Computed values

At the optB86b-vdW level, orthorhombic bismuth mercury fluoride (BiHg2F5) [Amm2] shows a mass per unit volume of 8.53 g cm⁻³. In the lab, PdAl (rhombohedral, R-3) shows a density of 7.75 g/cm³ (298 K, X-ray density, X-ray diffraction). According to r2SCAN, cubic intermetallic PdAl [P213] has a mass per unit volume of 7.71 g cm⁻³, a formation energy with respect to competing phases of -93 meV per atom, an energy of cohesion of 4.78 eV per atom and a N(EF) of 0.26 per eV per atom. At the r2SCAN level, cubic intermetallic Pd3In [Pm-3m] shows a mass per unit volume of 11.27 g cm⁻³, an energy of cohesion of 4.15 eV per atom and a N(EF) of 0.751 per eV per atom. At the r2SCAN+rVV10 level, monoclinic AgScS2O8 [C2/m] shows a mass per unit volume of 3.64 g cm⁻³, a formation energy with respect to competing phases of 10 meV per atom and an energy of cohesion of 4.93 eV per atom. At the r2SCAN+rVV10 level, orthorhombic intermetallic K2PtBi2 [Cmcm] shows a mass per unit volume of 6.93 g cm⁻³, a formation energy with respect to competing phases of 34 meV per atom, an energy of cohesion of 3.00 eV per atom and a N(EF) of 0.60 per eV per atom. According to r2SCAN, trigonal thallium aluminum molybdate [P-3] has a mass per unit volume of 4.68 g cm⁻³ and an energy of cohesion of 5.56 eV per atom. As measured, BaAl2O4 (P63) has a density of 3.99 g/cm³. According to r2SCAN, tetragonal barium aluminate [I-4] has a mass per unit volume of 3.80 g cm⁻³, a formation energy with respect to competing phases of 55 meV per atom and an energy of cohesion of 6.21 eV per atom. According to PBE+D3, BaRhN [P4/mmm] has a mass per unit volume of 6.71 g cm⁻³ and a N(EF) of 0.33 per eV per atom.